Crystal	Space group	System	Method	Result
molybdenum diphosphide	Cmc2₁, #36	As_P defect (5-fold site), 4.17% As	r²SCAN+SOC	density of electronic states g(E) within roughly 0.4 eV on either side of the Fermi level 0.164 states/eV per atom
FePt₂Ni	P4/mmm, #123	V_Ni (q = 0) defect, 32-atom cell	DFT (PBEsol)	density of electronic states g(E) within roughly 0.4 eV on either side of the Fermi level 0.900 states/eV per atom; spin polarization near the Fermi level -49.50 %; net μ_spin per cell 37.38 μB; maximum site-projected spin moment 3.215 μB
Nb₄TaIr₁₁	Amm2, #38	close pair	DFT (r2SCAN)	density of electronic states g(E) within roughly 0.4 eV on either side of the Fermi level 0.489 states/eV per atom
Y4As3Sb	Cmmm	neutral Y vacancy (next to 4 As and 2 Sb), 32-atom cell	r²SCAN+SOC	density of electronic states g(E) within roughly 0.4 eV on either side of the Fermi level 0.265 states/eV per atom